Simulation summary

compound & symmetry & theory & D(E) averaged from about 0.4 eV below to about 0.4 eV above E_F [states/eV per atom] & VRH shear modulus G [GPa] & E_VRH [GPa] & VRH Poisson's ratio & polycrystalline longitudinal elastic wave velocity v_l [km/s] & polycrystalline transverse sound velocity [km/s] \\
\hline
monoclinic HfZrMnSi2 & C2/m, no. 12 & PBEsol & 0.737 & 96.51 & 243.7 & 0.263 & 6.100 & 3.462 \\